We ran transition-state theory on r2SCAN+rVV10 (no better than guessing on published processes) on the initial uptake of Mo(CO)6 after the inhibitor butanal (100 Pa; a layer with a one-molecule gap in each cell wherever it stays) on bare W(110) against amorphous Si3N4 having 4.3 NH2 and 4.3 NH sites per nm² (at 10 Pa precursor) (remark: this method missed its lab check on sticking probabilities; first steps on ideal surfaces, not a film's selectivity; one patch of a glass that a learned potential made; the slab has a lower form; this approach missed its lab check on selectivity; uptake on W(110) may be too high) and found that its log10 of the uptake rate ratio of W(110) to Si3N4 at 150 °C is 11.8, its log10 of the uptake rate ratio of W(110) to Si3N4 at 250 °C is 10.3 and its log10 of the uptake rate ratio of W(110) to Si3N4 at 350 °C is 9.3.